First-principles data

Calculations on rhombohedral BiAlO3 in R3c with DFT (r2SCAN) yield a hole effective mass (harmonic mean over directions) of 1.976 m_e.

Calculations on triclinic C2H2BClF3N in P-1 (P = 0.5 GPa) with rVV10 (remark: doubtful) yield a hole effective mass (harmonic mean over directions) of 4.021 m_e.

Calculations on tetragonal K2CP2 in I4/mmm with DFT (r2SCAN) yield a hole effective mass (harmonic mean over directions) of 0.924 m_e.

Calculations on orthorhombic BAlN2 in Pca21 with DFT (r2SCAN) yield a hole effective mass (harmonic mean over directions) of 0.636 m_e.